DFT results

* Mn<sub>8</sub>Ge (No. 139), -1.6% isotropic strain within the (001) plane: r²SCAN DOS within ~0.2 eV of E<sub>F</sub> 1.100 states/eV per atom, ΔE vs. the undeformed cell 5.124 meV per atom, average in-plane normal stress (+ tensile, − compressive) -5.013 GPa
* RhNi<sub>2</sub>Cu<sub>2</sub>Al<sub>5</sub> (No. 99), +1% isotropic strain within the (001) plane: HSE12s DOS within ~0.2 eV of E<sub>F</sub> 0.272 states/eV per atom
* D019 MoCo3 (P63/mmc): vdW-DF-cx total magnetic moment per atom 0.2 μB per atom
* V8Ta (I4/mmm): r²SCAN atomic volume 14 Å3/atom
* Sc5PtAu4 (P4/mmm): SCAN+rVV10 DOS within ~0.2 eV of E<sub>F</sub> 0.553 states/eV per atom
* Ba2SrPbTe4 (P2/m): PET-OMat-S (machine-learned potential) incompressibility 31 GPa
* C<sub>7</sub>H<sub>6</sub>N<sub>4</sub>S (No. 2): HSE06+D3(BJ) calculated E<sub>gap</sub> 2.9 eV
* PdNb<sub>2</sub>Se<sub>6</sub>, 2D form, at the lattice parameters of PdNb<sub>2</sub>S<sub>6</sub>: rev-vdW-DF2 E<sub>vac</sub> − E<sub>F</sub> 5.1 eV
* VMn<sub>3</sub>Se<sub>6</sub> (No. 148): HSE06 total magnetic moment per atom 1.4 μB per atom
* Y<sub>2</sub>Au<sub>2</sub>ZnHg<sub>2</sub> (No. 2), P-1 configuration, 25% heteroatomic pairs: PBEsol calculated E<sub>gap</sub> 0.0 eV
* Pb<sub>2</sub>SnS<sub>3</sub> (No. 59), -1% isotropic strain within the (001) plane: rMS-RPBEl ΔE vs. the undeformed cell 2.699 meV per atom, average in-plane normal stress (+ tensile, − compressive) -1.240 GPa
* Pd6AuAg (P4/mmm): r²SCAN (remark: doubtful) DOS within ~0.2 eV of E<sub>F</sub> 0.990 states/eV per atom